compound  space group  system  functional  remark  principal ²⁷Al hyperfine coupling of smallest magnitude [MHz]  intermediate-magnitude principal value of the ²⁷Al hyperfine tensor [MHz]  largest-magnitude principal component of A(²⁷Al) [MHz]
wurtzite AlN  P63mc  interstitial H next to interstitial N, charge +1, spin 1/2, about C1 symmetry, nucleus: Al with 4 N at 1.84 to 1.93 Å, 2.73 Å from the atom with the most spin  HSE06  the isotropic part lacks core polarization  28.5  28.6  46.0